monoclinic Mg$_{5}$P$_{8}$ (C2/m, #12) | r2SCAN | volume per atom: 18.3 Å³ per atom
LaPtAuGa2 (P4/nmm) | r2SCAN | volume per atom: 20.2 Å³ per atom
Ni2AlO2(BO3) (Pbam) | r2SCAN+U | volume per atom: 8.9 Å³ per atom
monoclinic YAg$_{5}$ (C2/m, #12) | r2SCAN | volume per atom: 19.3 Å³ per atom
orthorhombic Pd$_{2}$RhSi (Fmmm, #69) | r2SCAN | volume per atom: 14.0 Å³ per atom
triclinic C$_{15}$H$_{13}$ClN$_{2}$O$_{2}$ (P$\bar{1}$, #2) | r2SCAN+rVV10 | volume per atom: 9.7 Å³ per atom
cubic RhPtSi (F$\bar{4}$3m, #216) | r2SCAN | volume per atom: 14.8 Å³ per atom
FePd4Au3 (P4/mmm) | r2SCAN | volume per atom: 15.6 Å³ per atom